Computed values

transition-state theory with Eckart tunneling on ωB97M-V//ωB97X-D3(BJ) run on Ir(Me-amd)(CO)2 + HCl → IrH(Me-amd)Cl(CO)2 (oxidative addition, gas phase), Me-amd: N,N'-dimethylacetamidinate (remark: this method missed its lab check on rates; may be far slower at low pressure) finished: log₁₀ of the rate coefficient in cm³ molecule⁻¹ s⁻¹ at 100 °C in the high-pressure limit = -21.3, log₁₀ of the rate coefficient in cm³ molecule⁻¹ s⁻¹ at 200 °C in the high-pressure limit = -19.7, log₁₀ of the rate coefficient in cm³ molecule⁻¹ s⁻¹ at 300 °C in the high-pressure limit = -18.6, log₁₀ of the rate coefficient in cm³ molecule⁻¹ s⁻¹ at 400 °C in the high-pressure limit = -17.8
transition-state theory with Eckart tunneling on PBE0-D3(BJ)//ωB97X-D3(BJ) run on gas-phase abstraction Ni(EtCp)2 + H → Ni(cyclo[C(CHCH3)CHCHCHCH])(EtCp) + H2 (remark: not checked against measurements) finished: log₁₀ of the rate coefficient in cm³ molecule⁻¹ s⁻¹ at 100 °C in the high-pressure limit = -18.0, log₁₀ of the rate coefficient in cm³ molecule⁻¹ s⁻¹ at 200 °C in the high-pressure limit = -16.7, log₁₀ of the rate coefficient in cm³ molecule⁻¹ s⁻¹ at 300 °C in the high-pressure limit = -15.7, log₁₀ of the rate coefficient in cm³ molecule⁻¹ s⁻¹ at 400 °C in the high-pressure limit = -15.1
transition-state theory with Eckart tunneling on PW6B95-D3(BJ)//ωB97X-D3(BJ) run on gas-phase reaction Si(CH3)3(NHSi(CH3)3) + HOSiH2OSiH2OH → Si(CH3)3(OSiH2OSiH2OH) + Si(CH3)3(NH2), path: proton relay through the neighboring OH; second reactant: a molecular model of a pair of neighbouring silanols; surface modeled: silica (remark: not checked against measurements; the direct proton transfer may be lower; part of the path wasn't followed, so the barrier may be higher) finished: log₁₀ of the rate coefficient in cm³ molecule⁻¹ s⁻¹ at 100 °C in the high-pressure limit = -26.8, log₁₀ of the rate coefficient in cm³ molecule⁻¹ s⁻¹ at 200 °C in the high-pressure limit = -25.0, log₁₀ of the rate coefficient in cm³ molecule⁻¹ s⁻¹ at 300 °C in the high-pressure limit = -23.8, log₁₀ of the rate coefficient in cm³ molecule⁻¹ s⁻¹ at 400 °C in the high-pressure limit = -23.0
transition-state theory with Eckart tunneling on ωB97M-V//ωB97X-D3(BJ) run on gas-phase reaction between MoOCl4 and BCl3 yielding the addition product Mo(BCl2O)Cl5 (remark: not checked against measurements; may be far slower at low pressure) finished: log₁₀ of the rate coefficient in cm³ molecule⁻¹ s⁻¹ at 100 °C in the high-pressure limit = -23.7, log₁₀ of the rate coefficient in cm³ molecule⁻¹ s⁻¹ at 200 °C in the high-pressure limit = -22.0, log₁₀ of the rate coefficient in cm³ molecule⁻¹ s⁻¹ at 300 °C in the high-pressure limit = -20.8, log₁₀ of the rate coefficient in cm³ molecule⁻¹ s⁻¹ at 400 °C in the high-pressure limit = -20.0
transition-state theory with Eckart tunneling on ωB97M-V//ωB97X-D3(BJ) run on the gas-phase reaction CH3C(O)OH + cyclo[OSiH2OSiH2OSiH2] → CH3C(O)OSiH2OSiH2OSiH2OH, second reactant: a molecular model of a siloxane ring of three Si; surface modeled: silica (remark: not checked against measurements) finished: log₁₀ of the rate coefficient in cm³ molecule⁻¹ s⁻¹ at 100 °C in the high-pressure limit = -22.6, log₁₀ of the rate coefficient in cm³ molecule⁻¹ s⁻¹ at 200 °C in the high-pressure limit = -21.0, log₁₀ of the rate coefficient in cm³ molecule⁻¹ s⁻¹ at 300 °C in the high-pressure limit = -19.9, log₁₀ of the rate coefficient in cm³ molecule⁻¹ s⁻¹ at 400 °C in the high-pressure limit = -19.1
transition-state theory with Eckart tunneling on ωB97M-V//ωB97X-D3(BJ) run on the gas-phase ligand exchange MoOF4 + SiH2Cl2 → MoOClF3 + SiH2ClF (remark: not checked against measurements) finished: log₁₀ of the rate coefficient in cm³ molecule⁻¹ s⁻¹ at 100 °C in the high-pressure limit = -21.8, log₁₀ of the rate coefficient in cm³ molecule⁻¹ s⁻¹ at 200 °C in the high-pressure limit = -20.2, log₁₀ of the rate coefficient in cm³ molecule⁻¹ s⁻¹ at 300 °C in the high-pressure limit = -19.2, log₁₀ of the rate coefficient in cm³ molecule⁻¹ s⁻¹ at 400 °C in the high-pressure limit = -18.4
transition-state theory with Eckart tunneling on ωB97M-V//ωB97X-D3(BJ) run on GaF3 + Si2H6 → Ga(SiH3)F2 + SiH3F (silylation, gas phase) (remark: not checked against measurements) finished: log₁₀ of the rate coefficient in cm³ molecule⁻¹ s⁻¹ at 100 °C in the high-pressure limit = -19.2, log₁₀ of the rate coefficient in cm³ molecule⁻¹ s⁻¹ at 200 °C in the high-pressure limit = -18.1, log₁₀ of the rate coefficient in cm³ molecule⁻¹ s⁻¹ at 300 °C in the high-pressure limit = -17.4, log₁₀ of the rate coefficient in cm³ molecule⁻¹ s⁻¹ at 400 °C in the high-pressure limit = -16.8
transition-state theory with Eckart tunneling on PBE0-D3(BJ)//ωB97X-D3(BJ) run on gas-phase reaction CH3CH2OH + Si(O)(OSiH3)3 → CH2CH2OH + Si(OH)(OSiH3)3, second reactant: a molecular model of a non-bridging oxygen, which is an Si-O radical; surface modeled: silica (remark: not checked against measurements; overstated, as the saddle lies below the reactants) finished: log₁₀ of the rate coefficient in cm³ molecule⁻¹ s⁻¹ at 100 °C in the high-pressure limit = -13.0, log₁₀ of the rate coefficient in cm³ molecule⁻¹ s⁻¹ at 200 °C in the high-pressure limit = -13.7, log₁₀ of the rate coefficient in cm³ molecule⁻¹ s⁻¹ at 300 °C in the high-pressure limit = -14.1, log₁₀ of the rate coefficient in cm³ molecule⁻¹ s⁻¹ at 400 °C in the high-pressure limit = -14.4
transition-state theory with Eckart tunneling on ωB97M-V//ωB97X-D3(BJ) run on homogeneous gas reaction in which MoO2Br2 and SiH(CH3)3 swap ligands to yield MoH(O)2Br and SiBr(CH3)3 (remark: not checked against measurements) finished: log₁₀ of the rate coefficient in cm³ molecule⁻¹ s⁻¹ at 100 °C in the high-pressure limit = -26.2, log₁₀ of the rate coefficient in cm³ molecule⁻¹ s⁻¹ at 200 °C in the high-pressure limit = -23.9, log₁₀ of the rate coefficient in cm³ molecule⁻¹ s⁻¹ at 300 °C in the high-pressure limit = -22.3, log₁₀ of the rate coefficient in cm³ molecule⁻¹ s⁻¹ at 400 °C in the high-pressure limit = -21.2
transition-state theory with Eckart tunneling on r2SCAN-D4//ωB97X-D3(BJ) (ωB97X-V for some structures) run on the gas-phase ligand exchange MoCl4 + SiH2Cl2 → MoHCl3 + SiHCl3 (remark: not checked against measurements) finished: log₁₀ of the rate coefficient in cm³ molecule⁻¹ s⁻¹ at 100 °C in the high-pressure limit = -27.2, log₁₀ of the rate coefficient in cm³ molecule⁻¹ s⁻¹ at 200 °C in the high-pressure limit = -24.6, log₁₀ of the rate coefficient in cm³ molecule⁻¹ s⁻¹ at 300 °C in the high-pressure limit = -22.8, log₁₀ of the rate coefficient in cm³ molecule⁻¹ s⁻¹ at 400 °C in the high-pressure limit = -21.6
transition-state theory with Eckart tunneling on ωB97M-V//ωB97X-D3(BJ) run on gas-phase reaction HfCpCl3 + SiF(OSiH3)3 → HfCl3F + Si(OSiH3)3(cyclo[CHCHCHCHCH]), second reactant: a molecular model of a fluoride; surface modeled: silica (remark: not checked against measurements) finished: log₁₀ of the rate coefficient in cm³ molecule⁻¹ s⁻¹ at 100 °C in the high-pressure limit = -41.1, log₁₀ of the rate coefficient in cm³ molecule⁻¹ s⁻¹ at 200 °C in the high-pressure limit = -36.1, log₁₀ of the rate coefficient in cm³ molecule⁻¹ s⁻¹ at 300 °C in the high-pressure limit = -32.7, log₁₀ of the rate coefficient in cm³ molecule⁻¹ s⁻¹ at 400 °C in the high-pressure limit = -30.4
transition-state theory with Eckart tunneling on PBE0-D3(BJ)//ωB97X-D3(BJ) (ωB97X-V for some structures) run on gas-phase oxidative addition Ru(cymene) + H2O → RuH(cymene)(OH), cymene: p-cymene (remark: the same calculation in ωB97M-V missed its lab check on rates; needs a change of spin, so may be far slower; may be far slower at low pressure) finished: log10 of the HPL rate coefficient (cm³ molecule⁻¹ s⁻¹) on the triplet PES at 100 °C = -17.5, log10 of the HPL rate coefficient (cm³ molecule⁻¹ s⁻¹) on the triplet PES at 200 °C = -16.7, log10 of the HPL rate coefficient (cm³ molecule⁻¹ s⁻¹) on the triplet PES at 300 °C = -16.1, log10 of the HPL rate coefficient (cm³ molecule⁻¹ s⁻¹) on the triplet PES at 400 °C = -15.7
transition-state theory with Eckart tunneling on ωB97M-V//ωB97X-D3(BJ) run on homogeneous gas reaction in which MoF6 and SiH2I2 swap ligands to yield MoF5I and SiH2FI (remark: not checked against measurements) finished: log₁₀ of the rate coefficient in cm³ molecule⁻¹ s⁻¹ at 100 °C in the high-pressure limit = -28.9, log₁₀ of the rate coefficient in cm³ molecule⁻¹ s⁻¹ at 200 °C in the high-pressure limit = -25.9, log₁₀ of the rate coefficient in cm³ molecule⁻¹ s⁻¹ at 300 °C in the high-pressure limit = -24.0, log₁₀ of the rate coefficient in cm³ molecule⁻¹ s⁻¹ at 400 °C in the high-pressure limit = -22.6
transition-state theory with Eckart tunneling on PBE0-D3(BJ)//ωB97X-D3(BJ) run on the gas-phase silylation Ir(acac)(CO)2 + SiH4 → Ir(SiH3)(CO)2 + Hacac, Hacac: acetylacetone (enol), acac: acetylacetonate (remark: not checked against measurements) finished: log₁₀ of the rate coefficient in cm³ molecule⁻¹ s⁻¹ at 100 °C in the high-pressure limit = -26.6, log₁₀ of the rate coefficient in cm³ molecule⁻¹ s⁻¹ at 200 °C in the high-pressure limit = -23.6, log₁₀ of the rate coefficient in cm³ molecule⁻¹ s⁻¹ at 300 °C in the high-pressure limit = -21.6, log₁₀ of the rate coefficient in cm³ molecule⁻¹ s⁻¹ at 400 °C in the high-pressure limit = -20.1
transition-state theory with Eckart tunneling on PW6B95-D3(BJ)//ωB97X-D3(BJ) run on the gas-phase protolysis SiCl(CH3)3 + N2H4 → Si(CH3)3(NHNH2) + HCl (remark: the same calculation in ωB97M-V missed its lab check on rates) finished: log₁₀ of the rate coefficient in cm³ molecule⁻¹ s⁻¹ at 100 °C in the high-pressure limit = -25.1, log₁₀ of the rate coefficient in cm³ molecule⁻¹ s⁻¹ at 200 °C in the high-pressure limit = -22.9, log₁₀ of the rate coefficient in cm³ molecule⁻¹ s⁻¹ at 300 °C in the high-pressure limit = -21.5, log₁₀ of the rate coefficient in cm³ molecule⁻¹ s⁻¹ at 400 °C in the high-pressure limit = -20.4
transition-state theory with Eckart tunneling on PW6B95-D3(BJ)//ωB97X-D3(BJ) run on homogeneous gas reaction in which ZrF4 and Si2H6 swap ligands to yield ZrHF3 and SiH3SiH2F (remark: not checked against measurements) finished: log₁₀ of the rate coefficient in cm³ molecule⁻¹ s⁻¹ at 100 °C in the high-pressure limit = -26.5, log₁₀ of the rate coefficient in cm³ molecule⁻¹ s⁻¹ at 200 °C in the high-pressure limit = -23.8, log₁₀ of the rate coefficient in cm³ molecule⁻¹ s⁻¹ at 300 °C in the high-pressure limit = -22.1, log₁₀ of the rate coefficient in cm³ molecule⁻¹ s⁻¹ at 400 °C in the high-pressure limit = -20.9